Computed values

* homogeneous gas-phase protolytic reaction between SiH3N(CH3)2 and CH3CH2OH producing SiH3OCH2CH3 and HN(CH3)2: transition-state theory with Eckart tunneling on r2SCAN-D4//ωB97X-D3(BJ) (remark: the same calculation in ωB97M-V missed its lab check on rates) log10 k at 100 °C (high-pressure limit, k in cm³ molecule⁻¹ s⁻¹) -21.0, log10 k at 200 °C (high-pressure limit, k in cm³ molecule⁻¹ s⁻¹) -19.9, log10 k at 300 °C (high-pressure limit, k in cm³ molecule⁻¹ s⁻¹) -19.1, log10 k at 400 °C (high-pressure limit, k in cm³ molecule⁻¹ s⁻¹) -18.5
* Co monomer on Cu(100) with a quarter of the first-layer atoms replaced by Cr: RPBE (remark: not checked against measurements; the search for paths was incomplete; the added element's arrangement is assumed) hopping barrier along the easiest diffusion direction 0.597 eV, E_exch, barrier for swapping with a top-layer atom 0.706 eV
* amorphous In-Ga-Zn oxide (In:Ga:Zn = 5:1:6), O atom (bonded to 1 In, 1 Ga and 1 Zn; 3.25 Å from the defect) at two interstitial H from a split H2 (charge 0; as one H on metal and a hydroxyl; the metals nearest to either H are Zn at 1.7 Å, Zn at 1.8 Å, In at 2.7 Å, Zn at 2.7 Å and Zn at 2.7 Å): r2SCAN (remark: not checked against measurements; a learned potential made the glass; with the core hole its sign may differ) initial-state contribution to the O 1s binding energy shift from the average over O atoms in the defect-free film -0.42 eV, ΔEB(O 1s, initial state) with respect to the same site in the defect-free cell 0.09 eV
* non-crystalline In-Ga oxide of metal composition In:Ga = 1:1, O atom (neighbours Ga at 1.89 Å (which has 5 O), Ga at 2.00 Å (5 O), In at 2.18 Å (7 O), In at 2.29 Å (6 O)), quenched, defect-free, sample ID 8, 1 eV broadening applied, energy calibrant: measured ZnO peak: r2SCAN with half a core hole (remark: such values missed their lab check; a learned potential made the glass) leading-edge position of the O K-edge XAS at σ_abs = 0.25 Mb 532.29 eV, normalized first moment of the O K-edge XAS spectrum over 528–548 eV 539.37 eV, O K-edge XAS peak position (1st of 2 peaks) 534.5 eV, O K-edge absorption peak energy (2nd of 2 peaks) 540.8 eV